Computed values

With r²SCAN, we obtain for wurtz-stannite Cu₂CdSiS₄ a root-mean-square displacement of silicon atoms along a at 298 K of 0.086 Å, an rms displacement u_rms of Si along [010] at T = 298 K of 0.086 Å, a 298 K rms displacement ⟨u_c²⟩^(1/2) of silicon atoms of 0.083 Å, a root-mean-square displacement of sulfur atoms along a at 298 K of 0.096 Å, an rms displacement u_rms of S along [010] at T = 298 K of 0.097 Å and a 298 K rms displacement ⟨u_c²⟩^(1/2) of sulfur atoms of 0.092 Å.
Calculations on La₃(BO₃)S₃ [No. 2] with r²SCAN yield a root-mean-square displacement of lanthanum atoms along a at 298 K of 0.079 Å, an rms displacement u_rms of La along [010] at T = 298 K of 0.081 Å, a 298 K rms displacement ⟨u_c²⟩^(1/2) of lanthanum atoms of 0.082 Å, a root-mean-square displacement of boron atoms along a at 298 K of 0.084 Å, an rms displacement u_rms of B along [010] at T = 298 K of 0.082 Å and a 298 K rms displacement ⟨u_c²⟩^(1/2) of boron atoms of 0.086 Å.
Calculations on SrB₂S₄ [No. 14] with r²SCAN yield a root-mean-square displacement of strontium atoms along a at 298 K of 0.108 Å, an rms displacement u_rms of Sr along [010] at T = 298 K of 0.117 Å, a 298 K rms displacement ⟨u_c²⟩^(1/2) of strontium atoms of 0.126 Å, a root-mean-square displacement of boron atoms along a at 298 K of 0.094 Å, an rms displacement u_rms of B along [010] at T = 298 K of 0.086 Å and a 298 K rms displacement ⟨u_c²⟩^(1/2) of boron atoms of 0.088 Å.
Calculations on LiLa(CN₂)₂ [No. 11] with r²SCAN yield a root-mean-square displacement of carbon atoms along a at 298 K of 0.095 Å, an rms displacement u_rms of C along [010] at T = 298 K of 0.096 Å, a 298 K rms displacement ⟨u_c²⟩^(1/2) of carbon atoms of 0.085 Å, a root-mean-square displacement of nitrogen atoms along a at 298 K of 0.107 Å, an rms displacement u_rms of N along [010] at T = 298 K of 0.115 Å and a 298 K rms displacement ⟨u_c²⟩^(1/2) of nitrogen atoms of 0.093 Å.
With r²SCAN, we obtain for KPr(SeO₄)₂ [No. 14] a root-mean-square displacement of selenium atoms along a at 298 K of 0.094 Å, an rms displacement u_rms of Se along [010] at T = 298 K of 0.085 Å, a 298 K rms displacement ⟨u_c²⟩^(1/2) of selenium atoms of 0.080 Å, a root-mean-square displacement of oxygen atoms along a at 298 K of 0.128 Å, an rms displacement u_rms of O along [010] at T = 298 K of 0.121 Å and a 298 K rms displacement ⟨u_c²⟩^(1/2) of oxygen atoms of 0.115 Å.
Calculations on Ba3MgRh2O9 [P63/mmc] with r²SCAN yield a 298 K rms displacement ⟨u_c²⟩^(1/2) of oxygen atoms of 0.090 Å and a u_rms of O perpendicular to c at 298 K of 0.088 Å.
Calculations on CsK₂AuO₂ [No. 62] with r²SCAN yield a root-mean-square displacement of cesium atoms along a at 298 K of 0.152 Å, an rms displacement u_rms of Cs along [010] at T = 298 K of 0.172 Å, a 298 K rms displacement ⟨u_c²⟩^(1/2) of cesium atoms of 0.146 Å, a root-mean-square displacement of potassium atoms along a at 298 K of 0.145 Å, an rms displacement u_rms of K along [010] at T = 298 K of 0.140 Å and a 298 K rms displacement ⟨u_c²⟩^(1/2) of potassium atoms of 0.153 Å.
Calculations on Na₃Sr₂TaO₆ [No. 12] with r²SCAN yield a root-mean-square displacement of sodium atoms along a at 298 K of 0.134 Å, an rms displacement u_rms of Na along [010] at T = 298 K of 0.125 Å, a 298 K rms displacement ⟨u_c²⟩^(1/2) of sodium atoms of 0.112 Å, a root-mean-square displacement of strontium atoms along a at 298 K of 0.070 Å, an rms displacement u_rms of Sr along [010] at T = 298 K of 0.070 Å and a 298 K rms displacement ⟨u_c²⟩^(1/2) of strontium atoms of 0.099 Å.
With r²SCAN, we obtain for AgCuPdF6 [P42nm] a 298 K rms displacement ⟨u_c²⟩^(1/2) of silver atoms of 0.100 Å, a u_rms of Ag perpendicular to c at 298 K of 0.122 Å, a 298 K rms displacement ⟨u_c²⟩^(1/2) of copper atoms of 0.088 Å, a u_rms of Cu perpendicular to c at 298 K of 0.095 Å, a 298 K rms displacement ⟨u_c²⟩^(1/2) of palladium atoms of 0.088 Å and a u_rms of Pd perpendicular to c at 298 K of 0.095 Å.
With r2SCAN+U, we obtain for NiTeO₄ [No. 14] a root-mean-square displacement of oxygen atoms along a at 298 K of 0.074 Å, an rms displacement u_rms of O along [010] at T = 298 K of 0.080 Å and a 298 K rms displacement ⟨u_c²⟩^(1/2) of oxygen atoms of 0.074 Å.
Calculations on Ba10MnRu4O20 [I4/mmm] with r2SCAN+U yield a 298 K rms displacement ⟨u_c²⟩^(1/2) of barium atoms of 0.073 Å, a u_rms of Ba perpendicular to c at 298 K of 0.081 Å, a 298 K rms displacement ⟨u_c²⟩^(1/2) of manganese atoms of 0.062 Å, a u_rms of Mn perpendicular to c at 298 K of 0.061 Å, a 298 K rms displacement ⟨u_c²⟩^(1/2) of ruthenium atoms of 0.059 Å and a u_rms of Ru perpendicular to c at 298 K of 0.055 Å.
Calculations on γ2-Mn5Al8 [R3m] with r²SCAN yield a 298 K rms displacement ⟨u_c²⟩^(1/2) of manganese atoms of 0.071 Å, a u_rms of Mn perpendicular to c at 298 K of 0.078 Å, a 298 K rms displacement ⟨u_c²⟩^(1/2) of aluminum atoms of 0.089 Å and a u_rms of Al perpendicular to c at 298 K of 0.088 Å.
With r²SCAN, we obtain for ω-zirconium a 298 K rms displacement ⟨u_c²⟩^(1/2) of zirconium atoms of 0.076 Å and a u_rms of Zr perpendicular to c at 298 K of 0.085 Å.
Calculations on Cu₂Nb₈O₂₁ [No. 12] with r²SCAN yield a root-mean-square displacement of copper atoms along a at 298 K of 0.191 Å, an rms displacement u_rms of Cu along [010] at T = 298 K of 0.081 Å, a 298 K rms displacement ⟨u_c²⟩^(1/2) of copper atoms of 0.119 Å, a root-mean-square displacement of niobium atoms along a at 298 K of 0.058 Å, an rms displacement u_rms of Nb along [010] at T = 298 K of 0.053 Å and a 298 K rms displacement ⟨u_c²⟩^(1/2) of niobium atoms of 0.057 Å.
Calculations on Li₄SrN₂ [No. 141] with r²SCAN yield a 298 K rms displacement ⟨u_c²⟩^(1/2) of lithium atoms of 0.118 Å, a u_rms of Li perpendicular to c at 298 K of 0.117 Å, a 298 K rms displacement ⟨u_c²⟩^(1/2) of strontium atoms of 0.082 Å, a u_rms of Sr perpendicular to c at 298 K of 0.098 Å, a 298 K rms displacement ⟨u_c²⟩^(1/2) of nitrogen atoms of 0.094 Å and a u_rms of N perpendicular to c at 298 K of 0.095 Å.
With r2SCAN+U, we obtain for SrLaNiRuO₆ [No. 7] a root-mean-square displacement of nickel atoms along a at 298 K of 0.065 Å, an rms displacement u_rms of Ni along [010] at T = 298 K of 0.065 Å, a 298 K rms displacement ⟨u_c²⟩^(1/2) of nickel atoms of 0.063 Å, a root-mean-square displacement of ruthenium atoms along a at 298 K of 0.055 Å, an rms displacement u_rms of Ru along [010] at T = 298 K of 0.056 Å and a 298 K rms displacement ⟨u_c²⟩^(1/2) of ruthenium atoms of 0.055 Å.
With r²SCAN, we obtain for lithium platinate [No. 12] a root-mean-square displacement of oxygen atoms along a at 298 K of 0.078 Å, an rms displacement u_rms of O along [010] at T = 298 K of 0.077 Å and a 298 K rms displacement ⟨u_c²⟩^(1/2) of oxygen atoms of 0.078 Å.
With r2SCAN+rVV10, we obtain for Ba₂Hf₃S₈ [No. 12] a root-mean-square displacement of sulfur atoms along a at 298 K of 0.109 Å, an rms displacement u_rms of S along [010] at T = 298 K of 0.109 Å and a 298 K rms displacement ⟨u_c²⟩^(1/2) of sulfur atoms of 0.113 Å.
Calculations on BiBO3 [P21/c] with r²SCAN yield a root-mean-square displacement of bismuth atoms along a at 298 K of 0.086 Å, an rms displacement u_rms of Bi along [010] at T = 298 K of 0.084 Å, a 298 K rms displacement ⟨u_c²⟩^(1/2) of bismuth atoms of 0.084 Å, a root-mean-square displacement of boron atoms along a at 298 K of 0.087 Å, an rms displacement u_rms of B along [010] at T = 298 K of 0.085 Å and a 298 K rms displacement ⟨u_c²⟩^(1/2) of boron atoms of 0.093 Å.
With r²SCAN, we obtain for SrCuSbOSe2 [P21/m] a root-mean-square displacement of strontium atoms along a at 298 K of 0.105 Å, an rms displacement u_rms of Sr along [010] at T = 298 K of 0.092 Å, a 298 K rms displacement ⟨u_c²⟩^(1/2) of strontium atoms of 0.109 Å, a root-mean-square displacement of copper atoms along a at 298 K of 0.134 Å, an rms displacement u_rms of Cu along [010] at T = 298 K of 0.138 Å and a 298 K rms displacement ⟨u_c²⟩^(1/2) of copper atoms of 0.133 Å.
With r²SCAN, we obtain for Na2SnO3 [C2/c] a root-mean-square displacement of sodium atoms along a at 298 K of 0.101 Å, an rms displacement u_rms of Na along [010] at T = 298 K of 0.104 Å, a 298 K rms displacement ⟨u_c²⟩^(1/2) of sodium atoms of 0.099 Å, a root-mean-square displacement of tin atoms along a at 298 K of 0.057 Å, an rms displacement u_rms of Sn along [010] at T = 298 K of 0.057 Å and a 298 K rms displacement ⟨u_c²⟩^(1/2) of tin atoms of 0.067 Å.
Calculations on CsBiSiS₄ [No. 14] with r2SCAN+rVV10 yield a root-mean-square displacement of cesium atoms along a at 298 K of 0.134 Å, an rms displacement u_rms of Cs along [010] at T = 298 K of 0.158 Å, a 298 K rms displacement ⟨u_c²⟩^(1/2) of cesium atoms of 0.211 Å, a root-mean-square displacement of bismuth atoms along a at 298 K of 0.129 Å, an rms displacement u_rms of Bi along [010] at T = 298 K of 0.127 Å and a 298 K rms displacement ⟨u_c²⟩^(1/2) of bismuth atoms of 0.110 Å.
With r2SCAN+U, we obtain for CdCo(AsO₄)(OH) [No. 62] a root-mean-square displacement of cadmium atoms along a at 298 K of 0.119 Å, an rms displacement u_rms of Cd along [010] at T = 298 K of 0.178 Å, a 298 K rms displacement ⟨u_c²⟩^(1/2) of cadmium atoms of 0.077 Å, a root-mean-square displacement of cobalt atoms along a at 298 K of 0.084 Å, an rms displacement u_rms of Co along [010] at T = 298 K of 0.075 Å and a 298 K rms displacement ⟨u_c²⟩^(1/2) of cobalt atoms of 0.084 Å.
With r²SCAN, we obtain for orthorhombic CuFe₂S₃ a root-mean-square displacement of sulfur atoms along a at 298 K of 0.103 Å, an rms displacement u_rms of S along [010] at T = 298 K of 0.102 Å and a 298 K rms displacement ⟨u_c²⟩^(1/2) of sulfur atoms of 0.099 Å.
With r2SCAN+U, we obtain for calcite-type vanadium(III) borate [No. 167] a 298 K rms displacement ⟨u_c²⟩^(1/2) of vanadium atoms of 0.058 Å, a u_rms of V perpendicular to c at 298 K of 0.054 Å, a 298 K rms displacement ⟨u_c²⟩^(1/2) of boron atoms of 0.071 Å, a u_rms of B perpendicular to c at 298 K of 0.060 Å, a 298 K rms displacement ⟨u_c²⟩^(1/2) of oxygen atoms of 0.077 Å and a u_rms of O perpendicular to c at 298 K of 0.063 Å.
With r²SCAN, we obtain for calcium zirconium trioxide [No. 63] a root-mean-square displacement of oxygen atoms along a at 298 K of 0.073 Å, an rms displacement u_rms of O along [010] at T = 298 K of 0.075 Å and a 298 K rms displacement ⟨u_c²⟩^(1/2) of oxygen atoms of 0.080 Å.
Calculations on BaP3 [P21/c] with r2SCAN+rVV10 yield a root-mean-square displacement of barium atoms along a at 298 K of 0.102 Å, an rms displacement u_rms of Ba along [010] at T = 298 K of 0.120 Å, a 298 K rms displacement ⟨u_c²⟩^(1/2) of barium atoms of 0.109 Å, a root-mean-square displacement of phosphorus atoms along a at 298 K of 0.106 Å, an rms displacement u_rms of P along [010] at T = 298 K of 0.103 Å and a 298 K rms displacement ⟨u_c²⟩^(1/2) of phosphorus atoms of 0.100 Å.
Calculations on YCuAl [P-62m] with r²SCAN yield a 298 K rms displacement ⟨u_c²⟩^(1/2) of yttrium atoms of 0.088 Å, a u_rms of Y perpendicular to c at 298 K of 0.080 Å, a 298 K rms displacement ⟨u_c²⟩^(1/2) of copper atoms of 0.089 Å, a u_rms of Cu perpendicular to c at 298 K of 0.094 Å, a 298 K rms displacement ⟨u_c²⟩^(1/2) of aluminum atoms of 0.086 Å and a u_rms of Al perpendicular to c at 298 K of 0.086 Å.
Calculations on glaserite-type Na₃Fe(PO₄)₂ with r2SCAN+U yield a root-mean-square displacement of sodium atoms along a at 298 K of 0.165 Å, an rms displacement u_rms of Na along [010] at T = 298 K of 0.105 Å, a 298 K rms displacement ⟨u_c²⟩^(1/2) of sodium atoms of 0.135 Å, a root-mean-square displacement of iron atoms along a at 298 K of 0.070 Å, an rms displacement u_rms of Fe along [010] at T = 298 K of 0.075 Å and a 298 K rms displacement ⟨u_c²⟩^(1/2) of iron atoms of 0.081 Å.
Calculations on Bi4Se3S3 [Pmc21] with r2SCAN+rVV10 yield a root-mean-square displacement of sulfur atoms along a at 298 K of 0.111 Å, an rms displacement u_rms of S along [010] at T = 298 K of 0.107 Å and a 298 K rms displacement ⟨u_c²⟩^(1/2) of sulfur atoms of 0.117 Å.
With r2SCAN+rVV10, we obtain for Cd4SeS3 [Pmn21] a root-mean-square displacement of cadmium atoms along a at 298 K of 0.138 Å, an rms displacement u_rms of Cd along [010] at T = 298 K of 0.139 Å, a 298 K rms displacement ⟨u_c²⟩^(1/2) of cadmium atoms of 0.145 Å, a root-mean-square displacement of selenium atoms along a at 298 K of 0.126 Å, an rms displacement u_rms of Se along [010] at T = 298 K of 0.126 Å and a 298 K rms displacement ⟨u_c²⟩^(1/2) of selenium atoms of 0.130 Å.
Calculations on LiGaS2 [Pna21] with r²SCAN yield a root-mean-square displacement of lithium atoms along a at 298 K of 0.140 Å, an rms displacement u_rms of Li along [010] at T = 298 K of 0.135 Å, a 298 K rms displacement ⟨u_c²⟩^(1/2) of lithium atoms of 0.142 Å, a root-mean-square displacement of gallium atoms along a at 298 K of 0.097 Å, an rms displacement u_rms of Ga along [010] at T = 298 K of 0.099 Å and a 298 K rms displacement ⟨u_c²⟩^(1/2) of gallium atoms of 0.099 Å.